Calculations on AlInO6Y2 [P21/c, No. 14] (using the Sc2AlInO6 cell parameters) with r²SCAN0+SOC yield a calculated band gap Eg of 8.02 eV. Calculations on HfPt4Sb4Ti2 [I-42m, No. 121] with PBE0-1/3+SOC yield a calculated band gap Eg of 2.42 eV. With HSE, we obtain for TiPdSn [F-43m] (on the lattice of HfPdSn) a calculated band gap Eg of 0.69 eV. Calculations on 3R-MoS2 (under uniaxial strain of +3% in the [0001] direction) with DFT-LDA yield a calculated band gap Eg of 0.96 eV. With HSE, we obtain for Si2TaZn [P4/mmm, No. 123] (using the TaZnAl2 cell parameters) a calculated band gap Eg of 0.00 eV. With DFT-LDA, we obtain for Al2In4PSb5 [P3m1, No. 156] (+3% equibiaxial strain in (0001), other strain components zero) a calculated band gap Eg of 0.00 eV. With HSE, we obtain for AlAs4GaInV [Pm, No. 6] a calculated band gap Eg of 1.20 eV. With r²SCAN+D3(BJ), we obtain for Ga2GeO6Zn [P-3m1, No. 164] (remark: doubtful: the gap is so narrow that the bands may be crossed or inverted) a calculated band gap Eg of 0.14 eV. Calculations on AsKMg [P4/nmm, No. 129] with GW (G0W0 from HSE06) yield a calculated band gap Eg of 2.41 eV. With HSE, we obtain for InHCl [Immm] (on the lattice of InHBr) a calculated band gap Eg of 2.67 eV. With LDA (VWN), we obtain for Al2O6SnZn [P-3m1, No. 164] (+2.4% equibiaxial strain in (0001)) a calculated band gap Eg of 0.00 eV. Calculations on CuKMgS2 [P2/c, No. 13] (under 1.5 GPa) with HISS yield a calculated band gap Eg of 4.05 eV.